crystal  system  theory  remark  layer-9-to-layer-3 segregation energy, beneath-dimer-row position, negative values favour segregation [eV]
clean Si(001)-2×1 whose outermost atomic layer is As  neutral Bi atom on Si's site, surface supercell of 2.36 nm²  rev-vdW-DF2//r2SCAN+rVV10  r2SCAN+rVV10 missed its lab check; includes a rearrangement of the surface  0.31